1. TiOsS [F-43m]: HSE06 theoretical electronic band gap 0.00 eV
2. KBiCo2O6 [P312]: HSE06 theoretical electronic band gap 3.25 eV
3. Ni2KAs2 [I4/mmm]: PBEsol theoretical electronic band gap 0.00 eV
4. Na2KBP2 [P21/c]: HSE06 theoretical electronic band gap 2.97 eV
5. TaLiSiO5 [P21/c]: HSE06 theoretical electronic band gap 5.55 eV
6. Ti3K5O6F5 [P21]: DD-r²SCANH theoretical electronic band gap 4.40 eV
7. CdTb2O2Cl4 [P-3m1]: HSE06 (remark: 4f levels left out) theoretical electronic band gap 5.51 eV
8. SnCaP2 [I-42d]: HSE06 theoretical electronic band gap 2.05 eV